{"compound": "monoclinic HfO2", "space_group": "P21/c", "system": "Mg on Hf's site next to Y on Hf's site, in its lowest form at each charge", "method": "HSE06", "remark": "not checked against measurements", "minimum eigenvalue of the elastic dipole tensor P(q = -1), electron chemical potential at the VBM (positive for a defect that expands the host) [eV]": -0.3, "P2 (principal elastic dipole components ordered P1 ≤ P2 ≤ P3, positive = expansive), q = -1, EF = E_VBM [eV]": 6.0, "maximum eigenvalue of the elastic dipole tensor Pij for q = -1 and EF = E_VBM (positive = expansive) [eV]": 17.1}